Simulation summary

Task: estimate the HSE06 ΔSCF on r2SCAN geometries result for an O atom (neighbours Ga at 1.80 Å (which has 4 O), Zn at 1.94 Å (4 O), In at 2.12 Å (5 O)) in InGaZnO4 quenched into the amorphous state at 270 K ps⁻¹ (defect-free, quenched sample 2) (remark: not checked against measurements; a learned potential made the glass).
Answer: E_B(O 1s) − ⟨E_B(O 1s, defect-free film)⟩ 0.14 eV